Task: estimate the r²SCAN+rVV10 result for a surface F atom (bonded to Si; 0.2 Å below the surface's top heavy atom; one of 6 alike) of a-SiO2 with F coverage of 4.1 nm⁻² (remark: one small patch, and a learned potential made the glass; the surface is metastable, as it has a lower form).
Answer: fluorine–silicon bond length 1.57 Å

Q: What does r²SCAN+rVV10 give for an F atom (in F3Si; bonded to Si, and to Al of the surface) of reacted SiF4 (split into F3Si (on Al, F and O) and F (on Al)) on amorphous Al2O3 with 7.2 F per nm² (coverage 0.90 per nm²) (remark: one small patch, and a learned potential made the glass; the surface is metastable, as it has a lower form; other products may be lower)?
A: The fluorine–silicon bond length is 1.67 Å, the F–Al bond length to the surface is 2.07 Å and the z coordinate relative to the highest non-hydrogen atom of the slab without adsorbate is -1.4 Å.

Q: What does RPBE at r²SCAN's lattice give for a complex of a Zn substitutional and a F interstitial in Si-I (defect charge -1, C1 point symmetry)?
A: The defect bond length d_F-Si from a single-k-point calculation in the 64-site supercell is 1.661 Å.

Task: estimate the r²SCAN+rVV10 result for an F atom (bonded to Si of the surface; one of 2 alike) of reacted WF6 (split into F4W (on N and Si) and 2 × F (on Si)) on clean (0001) surface of β-Si3N4 (adsorbate coverage of 0.67 per nm²) (remark: the surface is metastable, as it has a lower form; other products may be lower).
Answer: F–Si bond length to the surface 1.58 Å and z coordinate relative to the highest non-hydrogen atom of the slab without adsorbate 1.0 Å

Q: What does DFT (r2SCAN) give for a substitutional F impurity at the O site in sinoite (Si2N2O) (defect charge -1, C1 point symmetry)?
A: The d(F–Si) at the defect is 1.764 Å and the total spin moment m_spin is 0 μB.

Q: What does r²SCAN+rVV10 give for an F atom (bonded to Si and Ti of the surface) of reacted WF6 (split into F4W (on Si and Ti), F (on Si and Ti) and F (on Ti)) on clean C54-TiSi2(001) slab (adsorbate coverage of 0.64 per nm²) (remark: the thin slab distorts; the surface is metastable, as it has a lower form; other products may be lower)?
A: The F–Si bond length to the surface is 1.72 Å, the F–Ti bond length to the surface is 2.20 Å and the z coordinate relative to the highest non-hydrogen atom of the slab without adsorbate is 1.1 Å.

Q: What does HSE06 at r²SCAN's lattice give for a complex of a substitutional F impurity at the C site and a substitutional Ti impurity at the Si site in 4H-SiC (4H structure, charge state -1, defect point group C1)?
A: The d(F–Si) at the defect is 1.603 Å.

Task: estimate the r²SCAN+rVV10 result for an F atom (in F3Si; bonded to Si) of reacted SiF4 (split into F3Si (on Mo) and F (on Mo)) on clean Mo(110) (adsorbate coverage of 0.89 per nm²) (remark: other products may be lower).
Answer: fluorine–silicon bond length 1.59 Å and z coordinate relative to the highest non-hydrogen atom of the slab without adsorbate 3.6 Å

Q: What does r²SCAN+rVV10 give for an F atom (bonded to Si of the surface; one of 3 alike) of reacted NF3 (split into N (on Co and Si) and 3 × F (on Si)) on CoSi2(111) (bare, Si-Co-Si termination) (adsorbate coverage of 0.91 per nm²) (remark: other products may be lower)?
A: The F–Si bond length to the surface is 1.60 Å and the z coordinate relative to the highest non-hydrogen atom of the slab without adsorbate is 1.5 Å.

Task: estimate the DFT (r2SCAN) result for a substitutional F impurity at the O site in tetragonal HfSiO4 (I41/amd) (charge state +1, Cs symmetry).
Answer: d(F–Si) at the defect 1.676 Å and total spin moment m_spin 0 μB

Task: estimate the r²SCAN+rVV10 result for an F atom (bonded to Si of the surface) of adsorbed atomic F on bare (010) surface of NiSi (space group Pnma, b < a and b < c) (adsorbate coverage of 0.89 per nm²) (remark: the thin slab distorts; the surface is metastable, as it has a lower form).
Answer: F–Si bond length to the surface 1.61 Å and z coordinate relative to the highest non-hydrogen atom of the slab without adsorbate 1.6 Å

Q: What does r²SCAN+rVV10 give for an F atom (bonded to Si, and to Hf of the surface; one of 2 alike) of intact adsorbed SiF4 on hydroxylated monoclinic HfO2 (-111) facet with 2.3 terminal OH and 2.3 μ-OH groups per nm² (adsorbate coverage of 0.76 per nm²)?
A: The fluorine–silicon bond length is 1.72 Å, the F–Hf bond length to the surface is 2.28 Å and the z coordinate relative to the highest non-hydrogen atom of the slab without adsorbate is 0.3 Å.